Computed values

HSE03 gives PdCs$_2$S$_2$ [Cmc2$_1$] a calculated direct band gap of 2.295 eV.

hybrid DFT (HSE06) gives the (11-20) face of HgSbP [P3m1] (5.8 Å thick film) a calculated direct band gap of 1.066 eV.

hybrid DFT (HSE06) gives the (010) surface of HPbOI [Pnma] (8.3 Å film) a calculated direct band gap of 3.728 eV.

DFT-PBEsol gives the (100) face of sodium iodate [Pnma] (9.6 Å thick film) a calculated direct band gap of 3.634 eV.